DFT results

Q: What does r²SCAN+rVV10 give for La3B2N4 in #71?
A: The net moment is 0.0 μB per atom.

Task: estimate the r²SCAN+rVV10 result for the bismuth iridium oxide BiIr2O6 in #162.
Answer: volume 13 Å³ per atom

Q: What does r²SCAN give for Hf4BN3 in #12?
A: The volume is 12 Å³ per atom.

Task: estimate the r²SCAN+rVV10 result for ZnInAsTe in #160.
Answer: energy of formation -0.4 eV per atom

Task: estimate the r²SCAN result for Sc4GeS3 in #139.
Answer: elongation of the equilibrium shape 1.07, flatness of the equilibrium shape 1, mean surface energy of the equilibrium shape 0.70 J/m², formation energy of a 5 nm particle -1.737 eV per atom, sphericity of the equilibrium shape 0.81 and share of the equilibrium shape on {001} 31.8 %

Task: estimate the GGA-PBEsol result for the (10-10) surface of WC-type VN in P-6m2.
Answer: surface energy 3.5 J/m²

Task: estimate the r²SCAN result for interstitial Ag in Sc2(CN2)3 in R-3c.
Answer: change of the cell's net moment with one Ag atom added 1 μB

Q: What does HSE give for monoclinic Na3YCl6 in #14?
A: The calculated least direct gap is 6.67 eV.

Q: What does a learned potential, on slabs that it relaxed and DFT didn't give for the potassium sodium erbium iodide KNa2ErI6 in #5?
A: The mean surface energy of the equilibrium shape, from slabs that a learned potential relaxed and DFT didn't is 0.20 J/m², the share of the equilibrium shape on its main form of face, from slabs that a learned potential relaxed and DFT didn't is 24 %, the flatness of the equilibrium shape, from slabs that a learned potential relaxed and DFT didn't is 1.22, the elongation of the equilibrium shape, from slabs that a learned potential relaxed and DFT didn't is 1.123 and the sphericity of the equilibrium shape, from slabs that a learned potential relaxed and DFT didn't is 0.93.

Task: estimate the r²SCAN result for the potassium phosphide K2P3 in #70.
Answer: density 1.97 g/cm³, energy above competing phases -36 meV/atom and cohesive energy 2.94 eV/atom

Q: What does r²SCAN give for the (010) surface of FeNi5Al2 intermetallic in #55?
A: The surface energy is 2.4 J/m².

Task: estimate the r²SCAN0 result for the calcium magnesium chromium oxide Ca7Mg24CrO32 in #12.
Answer: calculated band gap 4.0 eV

Task: estimate the r²SCAN result for SrSiF6 in #148.
Answer: bulk modulus 14 GPa

Q: What does r²SCAN give for Ag8Cd4SnSi3Te8Se8 in #5?
A: The electronic permittivity by r2SCAN is 8.63.

Task: estimate the r²SCAN with spin-orbit coupling result for CdAlSbTe in #160.
Answer: split-off energy of the valence edge in r2SCAN 0.726 eV, spin splitting at the valence edge in r2SCAN 0.000 meV, linear coefficient of the valence edge's spin splitting in r2SCAN 0.02 eV Å, share of Rashba's pattern in the valence edge's spins in r2SCAN 0.00 % and spin splitting at the conduction edge in r2SCAN 0.000 meV

Q: What does DD-RSH-CAM with spin-orbit coupling give for LaAsS in #62?
A: The calculated excess of the least direct gap over the band gap by DD-RSH-CAM is 0.06 eV.

Task: estimate the r²SCAN+rVV10 result for InGeTe3 in #162.
Answer: exfoliation energy 16.9 meV/Å², depth of a free layer's highest filled level below the vacuum's 5.539 eV, net moment of a free layer 0 μB per nm², calculated excess of a free layer's least direct gap over its band gap 0.00 eV and calculated excess of a free layer's band gap over the crystal's 0.59 eV

Task: estimate the r²SCAN result for the (331) surface of Ta2VIr intermetallic in #225.
Answer: work function 4.2 eV

Q: What does r²SCAN+U, at the ground state's structure give for K3GdBr3Cl3 in R3?
A: The estimated depth of Ce³⁺'s 5d level below the conduction band is 1.03 eV.

Task: estimate the r²SCAN result for the strontium cadmium tungsten oxide Sr2CdWO6 in #14.
Answer: energy of formation -2.6 eV per atom

Task: estimate the vdW-DF3-opt2 result for 1T-TiTe2.
Answer: net moment 0.0 μB per atom

Task: estimate the r²SCAN result for the yttrium aluminum germanide YAlGe in #63.
Answer: mean energy of a set of vacancies 1.63 eV

Task: estimate the r²SCAN+rVV10 result for the copper magnesium indium sulfide CuMg2InS4 in #121.
Answer: shear modulus 22 GPa and Young's modulus 61 GPa

Task: estimate the r²SCAN (on a learned potential's structures, which DFT didn't relax again where its forces were small, with any size correction from that potential's own relaxations) result for Li2C2O4 in #14 (ion: Cu, by: interstitial, directions: 1).
Answer: migration barrier for interstitial Cu along the easiest path 0.526 eV